reaction Rh(acac)(cod)* → Rh(acac)* + cod* on Rh(211) precovered with 7.9 O per nm², 1.78 nm² cell, acac: acetylacetonate, cod: 1,5-cyclooctadiene | rev-vdW-DF2 (remark: the surface itself rearranges; DFT didn't follow the whole path) | Rh-C distance in the transition state (breaking bond): 2.14 Å | magnitude of the transition state's imaginary frequency (rigid slab): 42 cm-1 | net Bader charge on the adsorbate in the transition state: 0.76 e | zero-point correction to the forward barrier: -0.06 eV